Computed values

| Crystal | Symmetry | System | Functional | Remark | Result | experiment |
|---|---|---|---|---|---|---|
| L12 FeNi3 | Pm-3m | - | DFT (PBEsol) | - | bulk modulus 228 GPa | - |
| Cd4Se3S | P-43m | - | PBE+D3 | - | volume 27.5 Å³ per atom | - |
| tetragonal BiO2Y2(101) surface | I4/mmm | 11.1 Å film | DFT (PBE) | - | work function 2.30 eV | - |
| monoclinic C2HfN3Zr4 | Cm | - | DFT (r2SCAN) | - | density of states within about 0.4 eV of the Fermi level 0.246 states/eV per atom | - |
| cubic ordered Hf0.5Zr0.5W2 | F-43m | neutral tungsten on the hafnium site (W_Hf), 24-atom cell, from the pure elements | DFT (PBE) | - | formation energy 1.73 eV | - |
| silicon(IV) oxide (SiO2) | - | (110) film, about 12 Å thick, with S for the outermost O | PBEsol+D3(BJ) | - | ionization energy 7.07 eV | - |
| monoclinic Al4GeO8 | C2/m | - | DFT (PBEsol) | - | lattice constant a 11.73 Å; lattice constant b 2.924 Å; lattice constant c 9.162 Å; density 3.953 g/cm³; mean distance to the nearest neighbour 1.801 Å; β of the conventional cell 124.4 ° | Al4GeO8 (phase not stated): density = 3.63 g/cm³ |
| Hf3InN4 | Pm-3m | neutral Hf vacancy, 32-atom cell, from the pure elements | DFT (LDA) | doubtful: it includes the strain energy of another functional's geometry | formation energy 2.71 eV | - |